TS1 for aqueous H2SO5 oxidation of the Si-Ge bond in the SiGe cluster SiH(GeH3)(OH)-GeH3 (3 further explicit waters, etchant at 1 mol/L, its parts already together, multistep oxidation; at this point: Si-O forms and H transfer) was studied in ωB97M-V/SMD//B3LYP-D4, where its Si-Ge WBO (bond to leaving group) equals 0.98, its IAO charge on the central Si atom equals 0.71 e and its q_IAO(leaving Ge) equals 0.23 e. Within r2SCAN on HSE06 geometries, C on O's site next to W on Hf's site in monoclinic HfO2 (space group P21/c) (charge -2, spin 1, on the O site with 4 Hf at a mean 2.20 Å, about C1 symmetry, nucleus: W with 1 C at 2.04 Å and 6 O at 2.07 to 2.23 Å, part of the defect and with the most spin) (remark: transition-metal guests' couplings missed their lab check; the orbital term is left out, and may be large; the isotropic part lacks core polarization; in a test radical the isotropic part was over 25% off the all-electron value) is found to have an anisotropic ¹⁸³W hyperfine coupling constant b (A∥ = a + 2b) of -7.63 MHz. Within HSE06 ΔSCF on r2SCAN+rVV10 geometries, a Zn atom (bonded to 2 C, and to F and 2 Al of the surface) of intact adsorbed ZnEt2 on AlN(0001), with three F for every four top Al atoms (coverage 1.00 per nm²) (remark: its lab check passed, but had no case like this; the slab has an unscreened polarization field; the slab's own field lowers the top's lines by roughly 0.55 eV against the substrate's; its calibration, in a metal, may not carry over; at best metastable, as a reacted form is lower; a bond of the surface opens) is found to have a Zn 2p3/2 BE (vs. E_vac of the adsorbate-free surface, one-point calibration to experiment) of 1029.51 eV. The band of the bend of CH bonded to two C (mixed with the C-C stretch of CH bonded to two C; the highest in wavenumber of 9 such; one mode per cell) at the reacting site after the step N-H* + SiPh(OMe)3 → N-SiPh(OMe)2* + MeOH on NH2/NH-terminated β-Si3N4(0001) (6.0 NH2 nm⁻², 6.0 NH nm⁻²) (1.5 nm² surface cell) was studied in r2SCAN+rVV10 (remark: the product may have lower forms), where its relative contribution of the named vibration to the band equals 72 %. Within r2SCAN with a full core hole, an O atom (of a hydroxyl; neighbours Ga at 1.91 Å (which has 4 O), Ga at 1.94 Å (5 O); H at 0.997 Å; 1.0 Å from the defect) at interstitial H (charge +1; as a hydroxyl; nearest metals Ga at 2.4 Å, Ga at 2.5 Å, Ga at 2.5 Å, Zn at 2.6 Å and In at 3.1 Å) in amorphous In-Ga-Zn oxide (In:Ga:Zn = 1:3:2) (1 eV broadening, energy scale calibrated to ZnO's measured peak) (remark: such values missed their lab check; a learned potential made the glass) is found to have an oxygen K-edge XAS onset (0.25 Mb cross-section threshold) of 534.27 eV, an intensity-weighted mean energy of the O K-edge absorption (528–548 eV) of 539.82 eV, an oxygen K-edge absorption peak energy (1st of 2 peaks) of 536.2 eV and a hν at the 2nd of 2 O K-edge absorption maxima of 539.3 eV. Within r2SCAN+rVV10, a Hf atom (in C9H17HfN2; bonded to 2 N and 5 C, and to Ge of the surface) of reacted HfCp(NMe2)3 (split into C9H17HfN2 (on Ge) and C2H6N (on Si)) on bare Si0.5Ge0.5(100), with buckled dimers (p(2×2)) (coverage 0.82 per nm²) (remark: one random arrangement of the alloy; other products may be lower) is found to have a shortest Hf–N bond length of 2.00 angstrom, a largest bonded Hf–N distance of 2.03 angstrom, a shortest Hf–C bond length of 2.48 angstrom, a largest bonded Hf–C distance of 2.53 angstrom, a length of the Hf-Ge bond to the substrate of 2.78 angstrom and a height relative to the topmost heavy atom of the surface before adsorption of 2.3 angstrom. Within DD-RSH-CAM, a Ta(Hf) center in ZrHfO4 (space group P21, No. 4) (ordered alloy) (remark: spin-orbit coupling matters here, and is left out; less sure for a partly filled d or f shell; an unsure finite-size correction; the carriers may be the host's own; a charge may not be stable; this method missed its lab check) is found to have a (4-/5-) charge transition level above the VBM of 6.17 eV and a (4-/5-) charge transition level below the CBM of 0.55 eV. Within HSE, a S(O) center in orthorhombic ZnMgO2 (space group Pmc21, No. 26) (ordered alloy, 2a site coordinated by 2 Mg and 2 Zn at an average distance of 1.98 Å) is found to have a shortest S–O bond length, q = +2 of 1.71 angstrom, an off-center distance of the S dopant, charge state +2 of 0.46 angstrom, a shortest S–Zn bond length, q = 0 of 2.25 angstrom and an off-center distance of the S dopant, charge state 0 of 0.03 angstrom. Within one-shot HSE06 on r2SCAN+rVV10 orbitals and geometries, a freestanding (-111)-oriented monoclinic ZrO2 (P21/c) thin film with a thickness of 6 cation layers (clean surfaces, 1 Zn substituting for Zr and 1 O vacancy per 44 Å² cell, dopants in the surface cation layer) (remark: the same calculation in r2SCAN+rVV10 missed its lab check) is found to have a segregation energy relative to the film midplane, with E_seg < 0 meaning segregation is favourable of -1.730 eV per Zn. Within r2SCAN+rVV10, wurtzite BeO with Mg on 4.17% of the cation sites (stress-free, one quasi-random Be46Mg2O48 cell, uniform polarization reversal through the layered hexagonal structure) is found to have a saddle-point volume per cation site of 16.19 Å^3, a transition-state c/a ratio of 1.870 and a calculated band gap Eg (at the transition state) of 6.55 eV. A Zn atom (bonded to 3 O; to 4 O without the defect; 1.85 Å from the defect) at an O vacancy with one H 2.7 Å away (charge -1; as H on metal; the missing O was bonded to 2 In and 2 Zn; the metals nearest to the vacant site are In at 1.7 Å, Zn at 1.9 Å, In at 2.0 Å, Zn at 2.7 Å and Ga at 3.6 Å) in amorphous In-Ga-Zn oxide (In:Ga:Zn = 5:1:6) was studied in r²SCAN (remark: not checked against measurements; a learned potential made the glass; it may ionize in a larger cell; metals trap two of the electrons, and in HSE06 such forms are almost never as stable as charge +1; without the cell's charged background, about 0.2 eV higher per unit of positive charge; with the core hole its sign may differ), where its Zn 1s BE shift (initial state only) vs. mean Zn BE of the defect-free film equals 0.50 eV and its initial-state Zn 1s core-level shift (CLS) from the same atom's binding energy in the pristine structure equals 0.58 eV. Within binary-encounter-Bethe (BEB) theory on Hartree-Fock orbitals with an ωB97M-V threshold, gaseous BH3(OH2) (name: aquatrihydridoboron) (remark: this method missed its lab check) is found to have a maximum total electron-impact ionization cross section of 5.56 Å². Within harmonic transition-state theory on RPBE//rev-vdW-DF2, the elementary step Si3H8* → SiH3SiH2* + SiH3* on NiSi(111) (Ni/Si termination) precovered with 8.6 CO per nm² (supercell area of 1.16 nm²) (remark: the surface itself rearranges; the layer rearranges into a higher form than its reference, and a lower one may exist; the barrier may be too high, as the path starts above the reactants' lowest state) is found to have a lg(k_rev/s⁻¹) at 300 °C, site-normalised, unit coverages of -16.6. The etch step (*Ge)2(*GeH)Ge(OH) + H2O(g) → (*Ge)(*GeH)Ge(OH)2 + *GeH (H2O breaking the Ge-Ge back bond) on Ge(100)-(2×1), with one H on each dimer atom (1.28 nm² cell) was studied in r2SCAN+rVV10 (remark: its k-points omit Γ, so the gap may be too wide), where its pre-reaction highest occupied energy level of the slab with respect to vacuum equals -4.93 eV and its energy of the lowest unoccupied state of the initial slab, referenced to vacuum equals -3.55 eV. Within r²SCAN, a nearest-neighbor F(O)–Mg(Si) pair in alpha-quartz SiO2 (spin state with total moment 0 μB for defect charge +1 and 1 μB for defect charge 0) (remark: it has rearranged away from the named sites; the spin is unsure; one charge would lose its carrier to a band; such values missed their lab check) is found to have a Franck–Condon relaxation energy in charge state 0 after a vertical transition from charge state +1 of 5.41 eV. Interstitial Ga (Ga(i)) diffusion in tetragonal Ti2N (space group P42/mnm, No. 136) was studied in r²SCAN (remark: not checked against measurements), where its migration barrier Em (∥ [001]) equals 0.07 eV, its activation energy for migration in three dimensions equals 2.33 eV and its dissolution energy of Ga at the rate-limiting saddle point (reference: bulk gallium) equals 4.01 eV.